Calculated properties

Formula	Symmetry	Case	Functional	Remark	Result
polar Pca2₁ phase of Hf₀.₇₅Zr₀.₂₅O₂ with 3.12 cat.% Mg and compensating vacancies on 1.56% of O sites	-	stress-free, one quasi-random Hf23Zr8MgO63 cell, single domain, axis 1 the long one and 3 along the polarization as counted from fluorite	r2SCAN meta-GGA	not checked against measurements	elastic constant C11 361 GPa; elastic constant C22 395 GPa; elastic constant C33 397 GPa; elastic constant C23 128 GPa; elastic constant C13 106 GPa; elastic constant C12 137 GPa
reaction Si2H6* → 2 SiH3* on Co/Si-terminated CoSi(100) precovered with 1.9 (EtCp) per nm²	-	1.56 nm² cell	harmonic transition-state theory on optB88-vdW//rev-vdW-DF2	the same calculation in rev-vdW-DF2 missed its lab check on clean surfaces' barriers; it may split as it lands; the barrier may be too high, as the path starts above the reactants' lowest state; a lower path, on which other bonds change too, may exist	log10 of the forward rate constant in s⁻¹ (200 °C) -1.2; log10 of the forward rate constant in s⁻¹ (300 °C) 1.2; log10 of the forward rate constant in s⁻¹ (400 °C) 2.9
cubic RuTi	Pm3̄m, cubic	Ni replacing Ru (Ni_Ru)	RPBE on r²SCAN geometries	not checked against measurements	solution energy (against bulk Ni and bulk Ru) 1.04 eV
hydroxylated monoclinic HfO2(001), with 7.6 bridging OH per nm²	-	surface Hf atom (bonded to 6 O, and to Cl of the adsorbate; 1.1 Å below the adsorbate-free surface's top heavy atom; one of 2 alike) beside reacted AlCl3 (split into AlCl2 (on Hf and O) and Cl (on Hf)), coverage 0.95 per nm²	r²SCAN on r²SCAN+rVV10 geometries	other products may be lower	Bader charge of Hf (ground state) 2.57 e; Bader charge of Hf (with the core hole, counting its charge) 2.71 e; range of the initial-state Hf 4f7/2 shifts over the like atoms (highest less lowest) 0.25 eV
chd ligand (1,3-cyclohexadiene) bound to the Rh(100) surface	-	chd: 1,3-cyclohexadiene	detailed balance with unit sticking on rev-vdW-DF2	this method missed its lab check on binding energies	log10 of the desorption rate constant in s⁻¹ (200 °C) -10.4; log10 of the desorption rate constant in s⁻¹ (300 °C) -5.4; log10 of the desorption rate constant in s⁻¹ (400 °C) -2.0
cubic Au	Fm3̄m, cubic	vacancy-mediated migration of Cd, on Au's site, paired with a vacancy of Au	RPBE on r²SCAN geometries	not checked against measurements	migration barrier (in all three dimensions) 0.44 eV; top of the highest hop in which the guest moves (above the lowest guest-vacancy pair) 0.35 eV; solute-vacancy binding energy (positive if they attract) 0.03 eV
a-In-Zn-O (cation ratio In:Zn = 1:2)	-	O atom (bonded to 4 Zn; 2.88 Å from the defect) at interstitial H (charge -1; as a hydroxyl; nearest metals Zn at 2.7 Å, In at 2.7 Å, Zn at 2.8 Å, Zn at 3.1 Å and Zn at 3.1 Å)	LAK on r²SCAN geometries	such values missed their lab check; a learned potential made the glass; it may ionize in a larger cell; metals trap two of the electrons, and in HSE06 such forms are almost never as stable as charge +1; includes a lasting rearrangement of the glass	quadrupole coupling C_Q of ¹⁷O -3.57 MHz
oxidative attack of aqueous HO₂⁻ on the Ge–Si bond of the Ge(SiH₃)(OH)₂–SiH₃ cluster model of SiGe	-	no further explicit waters, etchant at 1 mol/L, multistep oxidation	ωB97M-V/SMD//B3LYP-D4	this method missed its lab check; with so few waters the separated reactants lie too high, so the etchant seems too reactive	Gibbs energy of the first transition state relative to the separated reactants (Si-O forms, 25 °C) 1.5 kJ/mol
Ge–Ge bond cleavage by water in the Ge cluster model GeH₂(GeH₃)-GeH₃ in the aqueous phase	-	1 further explicit water, in pure water, direct path with no adduct	ωB97M-V/SMD//B3LYP-D4	this method missed its lab check; the change with temperature is unreliable; a lower path may exist; ωB97M-V's barriers for Ge and SiGe are far above those from measured etch rates	Gibbs energy barrier at 80 °C (largest rise from the reactants or any minimum reached first) 198.3 kJ/mol; log10 of the Eyring rate per bond in s⁻¹ (80 °C, in pure water) -16.5; Gibbs energy barrier at 160 °C (largest rise from the reactants or any minimum reached first) 208.2 kJ/mol; log10 of the Eyring rate per bond in s⁻¹ (160 °C, in pure water) -12.2
amorphous phase of In-Ga-Zn-O with 3:1:1 cation stoichiometry	-	O atom (bonded to 2 In and 2 Zn; 2.86 Å from the defect) at an O vacancy with one H 3.6 Å away (charge -1; as H on metal; the missing O was bonded to 2 In and 1 Zn; the metals nearest to the vacant site are In at 1.6 Å, In at 2.1 Å, In at 2.2 Å, Zn at 2.6 Å and Zn at 3.1 Å)	LAK on r²SCAN geometries	such values missed their lab check; a learned potential made the glass; it may ionize in a larger cell; metals trap two of the electrons, and in HSE06 such forms are almost never as stable as charge +1	quadrupole coupling C_Q of ¹⁷O -2.31 MHz
isolated Zn atom on Ru(0001) precovered with 1 ML of fcc-site H	-	-	r²SCAN+rVV10	-	distance to the nearest H atom (at the easiest hop's saddle) 2.09 Å; height above the clean surface's outermost atom (at the easiest hop's saddle) 1.49 Å; Bader charge (at the easiest hop's saddle) 0.33 e; magnitude of its Hirshfeld spin moment (at the easiest hop's saddle) 0.37 μB
clean (110) surface of molybdenum	-	C atom (bonded to 3 H and N; one of 4 alike) of intact adsorbed Zr(NEtMe)4, coverage 0.65 per nm²	r²SCAN ΔSCF on r²SCAN+rVV10 geometries	its lab check passed, but had no case like this	core-level C 1s binding energy (from the Fermi level, calibrated to one measured line) 285.59 eV
cubic MgZn₇Se₈	F4̄3m, cubic	Pt at an interstitial site (Ptᵢ), an ordered alloy	HSE06 hybrid DFT	a lower state may be missing; this method missed its lab check on levels	zero phonon line (electron capture at charge +1) 1.84 eV; relaxation energy (electron capture at charge +1) 0.26 eV; mean phonon energy (electron capture at charge +1) 26 meV; lower bound on the Huang Rhys factor (electron capture at charge +1) 9.8; classical barrier to nonradiative capture (electron capture at charge +1) 2.44 eV; emission peak if radiative (electron capture at charge +1) 1.58 eV
bare GaAs(110)	-	reaction SbH3(g) → SbH2* + H* (dissociative adsorption; SbH2 goes to the Ga atom and H to the As atom) at two bonded surface atoms (bare Ga and bare As), 1.35 nm² cell	ωB97M-V//r²SCAN+rVV10	not checked against measurements	adsorption energy before reaction (negative if bound) -0.69 eV; reaction energy (from the separated reactants to the product) -0.44 eV; reaction energy (from the separated reactants to the product, at the best site found) -1.03 eV
amorphous In-Ga-Zn oxide (In:Ga:Zn = 1:4:1)	-	O atom (bonded to 1 In and 2 Ga; 3.31 Å from the defect) at an O vacancy (charge 0; the missing O was bonded to 3 Ga; nearest metals Ga at 1.4 Å, Ga at 1.7 Å, Ga at 2.4 Å, Ga at 3.5 Å and In at 3.6 Å)	r2SCAN meta-GGA	not checked against measurements; a learned potential made the glass; with the core hole its sign may differ	initial-state O 1s binding-energy shift (relative to its element's mean in the defect-free film) -0.16 eV; initial-state O 1s binding-energy shift (relative to the same atom without the defect) 0.19 eV
HI(ads) → H(ads) + I(ads) over Ir(111) at 2.9 nm⁻² CH₂CHCH₂ precoverage	-	1.03 nm² cell	optB88-vdW//rev-vdW-DF2	the same calculation in rev-vdW-DF2 missed its lab check on clean surfaces' barriers; no saddle, as the path falls straight to the products	energy of the proposed path's top above the separately adsorbed products 1.54 eV
clean rutile TiO₂(110)	-	Hf atom (in C6H18HfN3; bonded to 3 N, and to 3 O of the surface) of reacted Hf(NMe2)4 (split into C6H18HfN3 (on O and Ti) and C2H6N (on Ti)), coverage 0.87 per nm²	r²SCAN ΔSCF on r²SCAN+rVV10 geometries	not checked against measurements; other products may be lower; less sure for a transition metal in a compound	core-level Hf 4f7/2 binding-energy shift (relative to Hf bonded to 4 N in gaseous Hf(NMe2)4) 1.87 eV; initial-state part of the Hf 4f7/2 shift (relative to Hf bonded to 4 N in gaseous Hf(NMe2)4) 2.98 eV; final-state (screening) part of the Hf 4f7/2 shift (relative to Hf bonded to 4 N in gaseous Hf(NMe2)4) -1.11 eV
gaseous V(OMe)3	-	name: trimethoxovanadium	binary-encounter-Bethe (BEB) theory on G0W0 levels//ωB97X-D3(BJ)	not checked against measurements	electron-impact ionization rate coefficient (Maxwellian electrons, kT = 2 eV) 5.2e-16 m³/s; electron-impact ionization rate coefficient (Maxwellian electrons, kT = 3 eV) 3.9e-15 m³/s; electron-impact ionization rate coefficient (Maxwellian electrons, kT = 5 eV) 2.4e-14 m³/s; electron-impact ionization rate coefficient (Maxwellian electrons, kT = 10 eV) 1.3e-13 m³/s
cubic diamond (Fd-3m) with 0.781% substitution of C by Te (dopant density 1.4×10²¹ cm⁻³)	-	periodic array of neutral dopants, at the undoped r2SCAN lattice, site symmetry 3m, no spin-orbit coupling	HSE06 on r²SCAN geometries	not checked against measurements; another form is close in energy, and other methods may prefer it	theoretical mean energy of the Te p level in the gap (above the valence band edge) 4.16 eV; theoretical bottom of the Te p level in the gap (above the valence band edge) 4.12 eV; theoretical top of the Te p level in the gap (above the valence band edge) 4.20 eV; filling of the Te p level in the gap 100 %; share on Te of the Te p level in the gap 37 %
cubic GaAl₃P₄	P4̄3m, cubic	W replacing Al (W_Al), an ordered alloy	HSE06 hybrid DFT	-	lowest stable charge -1 e
gas-phase protolysis SiH(N(CH3)2)(OCH3)2 + CH3OH → Si(N(CH3)2)(OCH3)3 + H2	-	-	ωB97M-V//ωB97X-D3(BJ)	-	Eckart tunneling factor at the highest transition state (100 °C) 2.4; Eckart tunneling factor at the highest transition state (200 °C) 1.7; Eckart tunneling factor at the highest transition state (300 °C) 1.4; Eckart tunneling factor at the highest transition state (400 °C) 1.3
amorphous phase of In-Ga-Zn-O with 2:1:3 cation stoichiometry	-	H atom (neighbours Zn at 1.87 Å (which has 4 O), In at 1.88 Å (5 O), Zn at 2.08 Å (4 O), Zn at 2.17 Å (4 O); nearest O at 2.35 and 2.40 Å) at interstitial H (charge -1; as H on metal; nearest metals Zn at 1.9 Å, In at 1.9 Å, Zn at 2.1 Å, Zn at 2.2 Å and In at 3.4 Å)	LAK on r²SCAN geometries	such values missed their lab check, which had only other elements; a learned potential made the glass; usually not the lowest form at this charge; includes a lasting rearrangement of the glass	quadrupole coupling C_Q of ²H -0.027 MHz; field-gradient asymmetry η 0.75
the reaction Al(N(CH3)2)(Cp)* → Al(Cp)* + N(CH3)2* on Al-terminated NiAl(100)	-	-	rev-vdW-DF2	this method puts whole depositions too far uphill; an adsorbate's ring lies on the surface, and has nearly left its metal	reaction energy (each species adsorbed separately) 0.15 eV
Al(CH₃)₂ on the Al-terminated (110) surface of Al₃Ti precovered with 17.9 Ti/nm²	-	1.4 nm² cell	rev-vdW-DF2	the surface itself rearranges; the program warned about an electronic state; the layer rearranges into a lower form than its reference	shortest bond from adsorbate Al to surface Ti 2.65 Å; shortest bond from adsorbate C to surface Ti 2.33 Å; longest Al-C bond length within the adsorbate 2.34 Å; longest C-H bond length within the adsorbate 1.13 Å
the reaction Hf(NH)Br4* + H* → Hf(NH)Br3* + HBr* on Hf/N-terminated HfN(100)	-	-	harmonic transition-state theory on RPBE//rev-vdW-DF2	a much lower path may exist; the path's real top is probably higher; only an estimate, as no saddle converged; a reactant or product has no intact minimum	log10 of the forward rate constant in s⁻¹ (200 °C, per site at unit coverages) -11.9; log10 of the forward rate constant in s⁻¹ (300 °C, per site at unit coverages) -7.5; log10 of the forward rate constant in s⁻¹ (400 °C, per site at unit coverages) -4.4
a-In-Ga-O (cation ratio In:Ga = 1:2)	-	Ga atom (bonded to 4 O at 1.78 to 1.84 Å), defect-free, quenched sample 7	HSE06 on r²SCAN geometries	such values missed their lab check; a learned potential made the glass	quadrupole coupling C_Q of ⁷¹Ga 10.2 MHz
ferromagnetic Ni(111) slab with one Mg-for-Ni substitution 4.0 Å below the surface	-	-	r²SCAN+rVV10 on rescaled rev-vdW-DF2 geometries	the same calculation in rev-vdW-DF2 missed its lab check on pure metals	substitution energy (Mg taken from solid Mg, Ni returned to ferromagnetic solid Ni) 0.14 eV
a-In-Zn-O (cation ratio In:Zn = 2:1)	-	O atom (bonded to 4 In; to 3 In without the defect; 2.30 Å from the defect) at an O vacancy (charge +2; the missing O was bonded to 3 In and 1 Zn; nearest metals In at 2.3 Å, In at 2.3 Å, In at 2.6 Å, Zn at 2.7 Å and In at 3.3 Å)	LAK on r²SCAN geometries	such values missed their lab check; a learned potential made the glass; includes a lasting rearrangement of the glass	quadrupole coupling C_Q of ¹⁷O 3.68 MHz
amorphous Si3N4 with 4.3 NH2 and 4.3 NH per nm²	-	etch step (*N)2SiF2 + HF(g) + HF(g) → (*N)SiF3 + *NH + HF(g) (HF breaking the Si-N back bond, with a second HF as the proton's relay; once the site has reacted with 1 HF), at the Si that starts bonded to F at 1.59, F at 1.60, N at 1.71 and N at 1.73 Å, whose 1.71 Å bond breaks, 1.16 nm² cell	HSE06-D3(BJ)//r²SCAN+rVV10	its edge-sharing tetrahedra may be unusually reactive; one patch of a glass that a learned potential made; one site of one small amorphous model; the surface is metastable, as it has a lower form	theoretical gap of the thin slab with its surface states (after the step, with any gaseous product gone) 4.61 eV; highest occupied level of the slab (after the step, with any gaseous product gone, relative to vacuum) -5.73 eV; lowest unoccupied level of the slab (after the step, with any gaseous product gone, relative to vacuum) -1.12 eV
gaseous GaMeI2	-	name: diiodo(methyl)gallium	binary-encounter-Bethe (BEB) theory on G0W0 levels//ωB97X-D3(BJ)	not checked against measurements	electron energy at the peak of the ionization cross section 59 eV
2H-WSe₂	P6₃/mmc, hexagonal	O-Ta pair (O_Se–Ta_W), 2H polytype, at the measured lattice, charge -1	r2SCAN meta-GGA	such values missed their lab check, which had only other elements	initial-state Se 3d binding-energy shift from the perfect crystal (mean over 2 atoms 4.2 Å from the defect's centre) -0.35 eV; initial-state W 4f binding-energy shift from the perfect crystal (mean over 2 atoms 4.2 Å from the defect's centre) -0.44 eV
2H-AlN	-	Hf-Hf pair (Hf_Al–Hf_Al), charge -1, spin 1/2, about Cs symmetry, nucleus: Al with 4 N at 1.86 to 1.90 Å, 3.14 Å from the atom with the most spin, mean of 2 alike	DD-PBE0 on HSE06 geometries	-	quadrupole coupling eQVzz/h of ²⁷Al 1.23 MHz; net spin on the atom (in its Voronoi cell) 0.003 electrons